Compound, Case, Theory, Remark, Result
CH3C(C)O_ads → CH3CC_ads + O_ads on aluminum-terminated RuAl(100), -, r2SCAN+rVV10//rev-vdW-DF2, not checked against measurements, ΔrE for separately adsorbed species 0.55 eV
"monoclinic ZrO2(-111), hydroxylated (4.5 bridging OH per nm²)", "reaction Mo(NMe2)4 → Mo(NMe2)3* + NMe2* (with further changes of bonds; Mo(NMe2)4 = tetrakis(dimethylamido)molybdenum), in-plane cell area 1.33 nm²", rev-vdW-DF2//r2SCAN+rVV10, not checked against measurements; other bonds change too, adsorbed-product state energy with respect to the isolated reactants -2.73 eV